At the rVV10 level, zirconium-site tantalum (site 1 of 2) in trigonal ordered Hf0.6Zr0.4Se1.2Te0.8 (space group P3m1) (sublattice concentration 1/6) shows a DOS near EF (about ±0.4 eV) of 0.303 states/eV per atom.
At the PET-OMAD-S (machine-learned potential) level, rhombohedral Ga2AlB2As5 (11-20) (space group R3m) (3.7 Å slab) shows a surface energy σ of 0.47 J/m2.
According to PBEsol, palladium-site lithium (site 1 of 3) in monoclinic Ca3La3Pd4 (space group C2) (sublattice concentration 1/12) has a DOS near EF (about ±0.4 eV) of 0.800 states/eV per atom.
According to HISS, NiPdAuZn3 (space group I4/mmm) has a mean atomic volume of 13.8 Å^3/atom.
At the MS1 level, neutral antisite silver on the scandium sublattice in monoclinic Sc2Ag2SnS6 (space group C2/m) (33-atom supercell, referenced to the pure elements) (remark: doubtful: it includes the strain energy of another functional's geometry) shows a formation energy E_f of 5.92 eV.
At the r2SCAN level, iron-site manganese (site 1 of 4) in tetragonal Fe4Co4PtNi (space group P4mm) (sublattice concentration 1/16) shows a unit-cell parameter a of 2.847 angstrom, a c-axis length of 14.52 angstrom, an average nearest-neighbor distance at the 8-coordinate dopant site of 2.484 angstrom and a volume change per atom of 0.236 %.
According to PBEsol, tetragonal SrTiN2 (100) (space group P4/nmm) (5.8 Å slab) has an ionization potential of 3.29 eV.
At the r²SCAN+D3(BJ) level, selenium-site arsenic (site 1 of 2) in monoclinic Tl2Hg3Se4 (space group C2/c) (sublattice concentration 1/16) shows a substitutional energy of 1.60 eV.
According to MACE-MPA-0 (machine-learned potential), platinum-site nickel (14-fold site) in rhombohedral Mg4Pt3 (space group R-3m) (sublattice concentration 1/12) has a substitutional energy of 1.31 eV.
At the PET-OMat-S (machine-learned potential) level, tetragonal Mn4VFeGe2N2 (space group I422) shows a GH of 65.88 GPa, a Hill-averaged Young's modulus of 162.5 GPa, a Γ-point frequency of the computational cell's topmost phonon branch of 595.3 cm⁻¹, an enthalpy of mixing ΔH_mix from the I4/mcm end members Mn2FeGeN and Mn2VGeN of 6.680 meV atom⁻¹, a VRH Poisson's ratio of 0.234 and a longitudinal wave speed cL in a polycrystal of 5.041 km/s.
According to PET-MAD-S 1.6 (machine-learned potential), the (100) surface of Ti5MoCu2 (space group I4/mmm) (4.4 Å film) has a surface energy σ of 2.11 J/m2.
According to PBEsol, boron-site gallium in tetragonal Sc2Rh5B2Si (space group P4/mbm) (sublattice concentration 1/8) has a substitutional energy of 1.07 eV.
According to PBEsol, indium-site lead in tetragonal indium(II) oxide (space group I4/mmm) (Pb doping level: 5.56%) (remark: doubtful) has a net magnetic moment of the simulation cell (spin only) of 0.257 Bohr magnetons and a largest local magnetic moment (spin contribution) of 0.023 Bohr magnetons.
At the mBEEF level, tetragonal Hf4CoAg (110) (space group P4/mmm) (8.9 Å slab) shows a DOS near EF (about ±0.2 eV) of 0.815 states/eV per atom, a spin polarization P close to the Fermi level of 5.26 % and a largest local magnetic moment (spin contribution) of 1.308 Bohr magnetons.
According to r²SCAN+SOC, tetragonal ordered Mg0.4Hg0.2Zn0.4Se (space group I-4m2) has a calculated Eg^dir of 1.293 eV.
According to HSE06, scheelite lithium yttrium fluoride (001) (10.7 Å slab) has a CBM depth below vacuum of 1.32 eV.
At the PBEsol level, a neutral cobalt vacancy in trigonal MnCoGe (space group P31m) (27-atom host supercell) shows a DOS near EF (about ±0.4 eV) of 0.669 states/eV per atom, a spin polarization P close to the Fermi level of -17.48 %, a net magnetic moment of the simulation cell (spin only) of 33.05 Bohr magnetons and a largest local magnetic moment (spin contribution) of 3.134 Bohr magnetons.
At the PBEsol level, Cu substituting for Zn in MgCd2Zn2O5 (space group I-4m2) (1 in 10) shows a substitutional energy of 2.52 eV.
At the mBEEF level, a two-dimensional crystal of monoclinic ordered Hf0.25Zr0.5Ti0.25S2 (space group P2) (1-layer) shows an ionization potential of 6.87 eV.
At the HSE06 level, orthorhombic FeNiGa6 (space group Pmn21) (remark: doubtful: it includes the strain energy of another functional's geometry) shows an enthalpy of formation of -0.10 eV atom⁻¹.
At the r2SCAN level, Mg4PtPdGe2 (space group P-6m2) shows a DOS near EF (about ±0.2 eV) of 0.225 states/eV per atom.
According to HSE06, Nb substituting for Si (site 1 of 2) in SiO2 (space group C2/c) (1 in 18) has a unit-cell parameter a of 14.21 angstrom, a unit cell dimension b of 5.014 angstrom, a c-axis length of 8.905 angstrom, an average nearest-neighbor distance at the 4-coordinate dopant site of 1.900 angstrom and a volume change per atom of 2.557 %.
According to PBEsol, monoclinic KBr2 (space group C2/m) (remark: doubtful) has a direction-averaged hole mass mh (harmonic mean) of 2.830 m_0.
At the HSE06 level, hexagonal Ba2SrAu6 (space group P6/mmm) (remark: doubtful: it includes the strain energy of another functional's geometry) shows an enthalpy of formation of -0.70 eV atom⁻¹.
At the EAM (force field) level, monoclinic AgCu9 (100) (space group C2/m) (4.0 Å slab) shows a surface energy σ of 1.55 J/m2.
At the HSE06 level, a neutral lanthanum vacancy in rhombohedral La6UO12 (space group R-3) (38-atom host supercell) shows a calculated widest band gap in the vicinity of the Fermi level of 1.982 eV, a calculated HOMO-LUMO gap of 0.220 eV, a net magnetic moment of the simulation cell (spin only) of 3 Bohr magnetons and a largest local magnetic moment (spin contribution) of 0.561 Bohr magnetons.
According to HISS, Ba2Fe2OSe2F2 (space group I4/mmm) has a magnetization M of 0.89 μB per atom.
At the PET-OMat-S (machine-learned potential) level, monoclinic CoAu5In4 (010) (space group Cm) (4.4 Å slab) shows a surface energy σ of 0.66 J/m2.
According to r2SCAN, oxygen-site phosphorus (next to 2 Hf and 1 Nb) in tetragonal HfNbO4 (space group P-421m) (sublattice concentration 1/16) has a DOS near EF (about ±0.4 eV) of 0.363 states/eV per atom.
At the PBEsol level, indium-site zinc (site 2 of 4) in orthorhombic ordered BaIn2.5Ga1.5 (space group C222) (sublattice concentration 1/15) shows a substitutional energy of 0.15 eV.
At the r²SCAN+rVV10 level, cubic K2MnH6 (110) (space group Fm-3m) (8.6 Å slab) shows an ionization potential of 5.96 eV.
According to HSE03, a two-dimensional crystal of monoclinic HfZr2STe5 (space group Cm) (1-layer) has an E_vac − EF of 4.90 eV.